First-principles data

Within r2SCAN+rVV10, the etch step (*Ge)GeBr3 → *GeBr + GeBr2(g) (GeBr2 leaving) on Ge(111), with one H on each top Ge atom (1.25 nm² cell) is found to have a Ge-Br distance at the transition state (a bond that the reaction forms) of 2.86 Å, a Ge-Br distance at the transition state (a bond that the reaction breaks) of 2.52 Å and a Ge-Ge distance at the transition state (a bond that the reaction breaks) of 2.80 Å.